Within r2SCAN+rVV10 with HSE06 band edges, a missing gallium atom (v_Ga) in GaGeTe (space group R-3m, #166) (remark: further charges may be stable) is found to have a PL FWHM (300 K, hole capture, initial charge -2) of 0.30 eV.
Be on B's site in Tb3WO6(BO3) (space group P63) was studied in r2SCAN with HSE06 band edges, where its FWHM at room temperature of the luminescence from electron capture by a centre of charge 0 equals 0.77 eV.
Nitrogen incorporated on the oxygen sublattice (N_O) in tetragonal LaOF was studied in r2SCAN with HSE06 band edges, where its FWHM at room temperature of the luminescence from electron capture by a centre of charge 0 equals 0.62 eV.
Within r2SCAN with HSE06 band edges, sulfur incorporated on the fluorine sublattice (S_F) in cubic perovskite CaCsF3 (remark: further charges may be stable) is found to have a PL FWHM (300 K, hole capture, initial charge -1) of 0.58 eV.
A missing silicon atom (v_Si) in SnZn2SiN4 (space group Pmn21, #31) was studied in r2SCAN with HSE06 band edges, where its PL FWHM (300 K, hole capture, initial charge +1) equals 0.49 eV.
F on Se's site in wurtzite BeSe (space group P63mc) was studied in r2SCAN with HSE06 band edges, where its PL FWHM (300 K, hole capture, initial charge 0) equals 0.51 eV.
An oxygen interstitial (O_i) in cubic TiSrO3 was studied in r2SCAN with HSE06 band edges (remark: further charges may be stable; The perfect crystal gains by a distortion that a defect or a carrier set off in another calculation, so it is probably unstable at 0 K, and these numbers are for the undistorted form), where its PL FWHM (300 K, hole capture, initial charge -2) equals 0.62 eV.
Zn on V's site in AgZnVO4 (space group I-4) was studied in r2SCAN with HSE06 band edges (remark: further charges may be stable), where its FWHM at room temperature of the luminescence from electron capture by a centre of charge 0 equals 0.41 eV.
Within r2SCAN with HSE06 band edges, a zirconium interstitial (Zr_i) in Zr3La4O12 (space group P1, #1) is found to have a PL FWHM (300 K, hole capture, initial charge +3) of 0.58 eV.
Within r2SCAN with HSE06 band edges, holmium incorporated on the calcium sublattice (Ho_Ca) in Sr6CaZrB6O18 (space group R-3, #148) (remark: further charges may be stable) is found to have a PL FWHM (300 K, hole capture, initial charge 0) of 0.79 eV.
Within r2SCAN with HSE06 band edges, Nb vacancy in CuNb3O8 (space group P21/c) (site 4e at 0.25 0.75 0.42) (remark: further charges may be stable) is found to have a PL FWHM (300 K, hole capture, initial charge -5) of 0.27 eV.
Within r2SCAN with HSE06 band edges, aluminum incorporated on the titanium sublattice (Al_Ti) in Ti3Mg2O8 (space group P63mc, #186) (remark: further charges may be stable) is found to have a FWHM at room temperature of the luminescence from electron capture by a centre of charge 0 of 0.78 eV.
Within DD-RSH-CAM, bismuth incorporated on the gallium sublattice (Bi_Ga) in GaInZnO4 (space group R3m, #160) (remark: further charges may be stable) is found to have a FWHM at room temperature of the luminescence from electron capture by a centre of charge +2 of 0.71 eV.
Within r2SCAN with HSE06 band edges, nitrogen incorporated on the oxygen sublattice (N_O) in ilmenite-type SnMgO3 is found to have a PL FWHM (300 K, hole capture, initial charge -1) of 0.64 eV.
Nitrogen incorporated on the oxygen sublattice (N_O) in NbInO4 (space group C2/m, #12) (4i site at (0.25, 0, 0.65)) was studied in r2SCAN with HSE06 band edges, where its FWHM at room temperature of the luminescence from electron capture by a centre of charge 0 equals 0.65 eV.
Within r2SCAN with HSE06 band edges, C on N's site in Zn4P6ON12 (space group I-43m) is found to have a PL FWHM (300 K, hole capture, initial charge -1) of 0.64 eV.